DFT results

Crystal  Case  Functional  Remark  Result
a 5-layer stack of BN in Ab Bc Ab Bc Ab stacking  sites lettered from the bottom, anions in capitals  optB86b-vdW  not checked against measurements  interlayer spacing between layers 1 and 2 from the bottom (nearest atomic planes) 3.258 angstrom; interlayer spacing between layers 2 and 3 from the bottom (nearest atomic planes) 3.247 angstrom; interlayer spacing between layers 3 and 4 from the bottom (nearest atomic planes) 3.247 angstrom; interlayer spacing between layers 4 and 5 from the bottom (nearest atomic planes) 3.258 angstrom
WS2 (3 layers, stacked AbA BcB CaC)  bottom-up stacking notation, uppercase anions  rev-vdW-DF2  not checked against measurements  interlayer spacing between layers 1 and 2 from the bottom (nearest atomic planes) 3.051 angstrom; interlayer spacing between layers 2 and 3 from the bottom (nearest atomic planes) 3.051 angstrom
AbA-BcB-CaC-AbA stacked 4-layer WSe2  bottom-up stacking notation, uppercase anions  DFT (LDA)  not checked against measurements  interlayer spacing between layers 1 and 2 from the bottom (nearest atomic planes) 3.079 angstrom; interlayer spacing between layers 2 and 3 from the bottom (nearest atomic planes) 3.086 angstrom; interlayer spacing between layers 3 and 4 from the bottom (nearest atomic planes) 3.080 angstrom
4-layer MoS2 with AbA BcB CaC BcB stacking  bottom-up stacking notation, uppercase anions  optB86b-vdW  not checked against measurements  interlayer spacing between layers 1 and 2 from the bottom (nearest atomic planes) 3.036 angstrom; interlayer spacing between layers 2 and 3 from the bottom (nearest atomic planes) 3.035 angstrom; interlayer spacing between layers 3 and 4 from the bottom (nearest atomic planes) 3.036 angstrom